DFT results

## the gas-phase dissociation CF3CF2CH3⁻ (much stretched) → C2F5⁻ + CH3, parent molecule: 1,1,1,2,2-pentafluoropropane
ωB97M-V//ωB97X-D3(BJ) results
remark: not checked against measurements; the ion is at best metastable
reaction energy for dissociation at 0 K: 1.42 eV

## (0001) surface of α-quartz (SiO2) with 9.7 geminal silanol groups per nm², surface O atom (bonded to Si, and to O of the adsorbate; 1.8 Å below the adsorbate-free surface's top heavy atom) beside adsorbed atomic O, θ = 0.70 nm⁻²
PBEsol ΔSCF on r2SCAN+rVV10 geometries results
remark: its lab check passed, but had no case like this; at best metastable, as a reacted form is lower; a bond of the surface opens; less sure, as electrons probably drifted into a level that the hole pulls down
binding energy Eb of the oxygen 1s level with respect to the vacuum level of the surface without adsorbates (calibrated to one measured line): 539.00 eV
O 1s relative binding energy (substrate line set to zero): 1.02 eV

## gas-phase dissociation MgMeCl → MgCl + CH3
ωB97M-V//ωB97X-D3(BJ) results
remark: not checked against measurements
bond dissociation energy at 0 K: 2.83 eV

## gas-phase reaction Pb(NEtMe)2 → Pb(NEtMe) + NEtMe
a collision-limit estimate on ωB97M-V//PBE0-D3(BJ) results
remark: not checked against measurements
log10 k∞ (s⁻¹), upper bound, 200 °C: -0.5
log10 k∞ (s⁻¹), upper bound, 300 °C: 3.1
log10 k∞ (s⁻¹), upper bound, 400 °C: 5.7

## amorphous HfO2 with 6.7 OH per nm², reaction Hacac → acac* + H* (by O-H scission; Hacac = acetylacetone (enol)), 1.19 nm² cell, gas at 10 Pa
transition-state theory on rev-vdW-DF2//r2SCAN+rVV10 results
remark: this method missed its lab check on sticking probabilities; one patch of a glass that a learned potential made; with estimated vibrations
base-10 logarithm of the unimolecular rate constant from the adsorbed state in s⁻¹ at 250 °C: 10.7

## ZrAl [Cmcm, no. 63], random distribution of zirconium vacancies, Zr-site fraction 12%, overall site fraction 6.2/100
LDA on PBEsol geometries results
remark: many defects may have changed form on relaxing
density of states at the Fermi level: 0.81 states/(eV atom)

## wurtzite GaN alloyed with Zn and Hf at 12.5% and 12.5% of the cation sites, respectively, stress-free, Ga36Zn6Hf6N48 SQS supercell, one configuration
HSE06 on r2SCAN+rVV10 geometries results
remark: this method missed its lab check
theoretical band gap (counting any defect levels): 2.54 eV

## gaseous SiH3(iPr-amd), name: (N,N'-diisopropylacetamidinato)silane
r2SCAN-D4//ωB97X-D3(BJ) results
remark: not checked against measurements
vertical ionization potential: 7.67 eV
adiabatic ionisation potential (AIP) for forming the rearranged cation: 6.90 eV

## AlN [P6_3mc, no. 186], Al vacancy at the threading screw dislocation (TSD) with b = c, pure screw, b = [0001] along its own line, minimum-energy core found, single defect in a cell 10.0 Å long along the line
HSE06 on r2SCAN geometries results
remark: the same calculation in r2SCAN missed its lab check in Si; the core shifts or is rebuilt, so it depends on the defects' spacing
dislocation binding energy for a Fermi level 1.8 eV above the valence band maximum, positive if attractive: 9.05 eV
dislocation binding energy for a Fermi level 3.94 eV above the valence band maximum, positive if attractive: 4.34 eV

## trigonal LiNbO3, tantalum-for-lithium substitution (TaLi)
DD-RSH-CAM results
remark: spin-orbit coupling matters here, and is left out; less sure for a partly filled d or f shell
transition level (4+/3+) above Ev: 4.79 eV
transition level (4+/3+) below Ec: 1.50 eV
triple donor level (3+/2+) above Ev: 5.34 eV
triple donor level (3+/2+) below Ec: 0.95 eV

## MgO [Fm-3m, no. 225], arsenic-for-oxygen substitution (AsO), charge 0, 1 unpaired e⁻, defect conc. 1E20/cm³
r2SCAN + T-matrix and Boltzmann transport results
remark: this method missed its lab check; leaves out scattering by the defect's spin or reorientation
avg. phonon-defect scattering rate (ΔM only, f = 2 THz): 0.62 ns⁻¹
avg. phonon-defect scattering rate (ΔM only, f = 3 THz): 4.3 ns⁻¹
avg. phonon-defect scattering rate (ΔM only, f = 4 THz): 24 ns⁻¹
avg. phonon-defect scattering rate (ΔM only, f = 6 THz): 180 ns⁻¹
avg. phonon-defect scattering rate (ΔM only, f = 8 THz): 33 ns⁻¹
avg. phonon-defect scattering rate (ΔM only, f = 12 THz): 18 ns⁻¹

## Si–O bond scission by the OH⁻ ion in water for the SiH2(OH)–OSiH3 cluster model of hydrogen silsesquioxane (HSQ), with 3 extra explicit water molecules and 1 M etchant, via an associative route
DLPNO-CCSD(T)/CBS//B3LYP-D4 plus ωB97M-V/SMD solvation results
remark: this method missed its lab check
overall free-energy barrier ΔG‡ (25 °C, largest climb from the reactants or any earlier minimum): 55.3 kJ mol⁻¹
log10 k (Eyring, per bond, k in s⁻¹, 25 °C, 1 M etchant): 3.1

## gaseous TaCl4(OH)⁻, doublet, anion of: tetrachloro(hydroxo)tantalum
ωB97X-D3(BJ) results
vibrational zero-point energy: 0.488 eV
harmonic wavenumber of the lowest-frequency vibration: 68 cm^-1
highest ν_harm: 3882 cm^-1

## amorphous Si3N4 surface with 4.3 NH2 nm⁻² and 4.3 NH nm⁻², MoCl5 adsorbed on a full inhibitor layer of 1,2-ethanedithiol (bound by ethanedithiol + NH2* → C2H5S2* + NH3; 3.4 per nm²), 1.16 nm² of surface per supercell
rev-vdW-DF2//r2SCAN+rVV10 results
remark: not checked against measurements; one patch of a glass that a learned potential made; the reference layer relaxed to a lower form; the slab has a lower form
adsorption energy of the intact molecule, negative when bound: -1.00 eV

## amorphous In-Ga-Zn oxide (In:Ga:Zn = 1:3:6), O atom (bonded to 2 Ga and 2 Zn; to 2 Ga and 1 Zn without the defect; 2.48 Å from the defect) at interstitial H (charge -1; as H on metal; nearest metals Ga at 1.7 Å, Zn at 1.8 Å, Ga at 2.2 Å, Ga at 2.6 Å and In at 3.5 Å)
r²SCAN results
remark: such values missed their lab check; a learned potential made the glass; usually not the lowest form at this charge
nuclear quadrupole coupling constant C_Q of ¹⁷O: 2.80 MHz
electric field gradient asymmetry parameter: 0.78

## wurtzite GaN [P6_3mc, no. 186], mercury-for-gallium substitution (HgGa), M_tot = 1 μ_B at q = 0, M_tot = 0 μ_B at q = -1
HISS results
remark: such values missed their lab check
vertical PL energy, conduction band electron captured by the defect at q = 0: 2.43 eV
Franck-Condon photoionization energy for electron release from charge -1: 3.56 eV
photon energy of vertical emission on hole capture at charge -1, if radiative: 0.50 eV
vertical photoionization energy for hole emission from charge state 0: 1.63 eV

## Cu(111)-supported Ir6 cluster, unreacted on the surface
PBEsol results
remark: the same calculation in r2SCAN+rVV10 missed its lab check; a larger cell may hold a lower, longer shape
energy of the heaped or upright form less the flat-lying form: 1.46 eV

## an adatom of Au on free-standing monolayer GaTe
HSE06 results
charge state with the lowest formation energy at midgap EF: 0.00 e
most positive stable charge state: 1 e
lower end of the range of stable charges: -1 e

## gaseous SnCl4(py), name: tetrachloro(pyridine)tin
PBE0-D3(BJ)//ωB97X-D3(BJ) results
remark: not checked against measurements
vertical ionization potential: 9.93 eV
EA_vert: 0.97 eV
adiabatic EA: 2.09 eV
anion vertical detachment energy: 3.16 eV

## interstitial H in amorphous Ga-Zn oxide (Ga:Zn = 1:5), mean over sites
HISS results
remark: a learned potential made the glass; not checked against measurements
lowest single-hop barrier, charge +1, proton hopping to another O: 0.85 eV
smallest activation energy for an elementary H jump between metal cations, charge state -1: 0.90 eV

## amorphous mixed oxide of indium, gallium and zinc in the atomic proportions 5:1:6, O atom (of a hydroxyl; neighbours Zn at 2.12 Å (which has 4 O), Zn at 2.18 Å (4 O), In at 2.22 Å (5 O); H at 0.972 Å; 0.97 Å from the defect) at interstitial H (charge +1; as a hydroxyl; nearest metals Zn at 2.5 Å, Zn at 2.6 Å, In at 2.7 Å, In at 3.0 Å and Zn at 3.3 Å)
r2SCAN with half a core hole results
remark: such values missed their lab check; a learned potential made the glass
shift in the O K-edge absorption threshold with respect to the same atom without the defect: 2.03 eV
O K-edge XANES centroid shift (same atom, with defect minus without): 1.08 eV

## reaction Co(acac)3* → Co(acac)2* + acac* on Si-terminated CoSi2(111), acac: acetylacetonate
harmonic transition-state theory on RPBE//rev-vdW-DF2 results
remark: DFT didn't follow the whole path; the reactant is unbound in this method, so this means little
log₁₀ of the forward rate constant kf (s⁻¹) at 200 °C: 13.0
log₁₀ of the forward rate constant kf (s⁻¹) at 300 °C: 13.1
log₁₀ of the forward rate constant kf (s⁻¹) at 400 °C: 13.1

## MgCuSn [F-43m, no. 216], relaxed using the r2SCAN functional
PBEsol results
average Fermi velocity: 10.7 ×10⁵ m/s

## Ir(CO) adsorbate on the Al/Ir-terminated IrAl(110) facet
rev-vdW-DF2 results
remark: this method missed its lab check
formation energy (reference phases: Ir(s), CH4(g), H2O(g), H2(g)): 2.11 eV